First-principles data

PBEsol gives ordered Ga$_{0.5}$Al$_{0.5}$N in P4/mmm (-0.75% [110] uniaxial strain) a mean transverse normal strain of 0.233 %.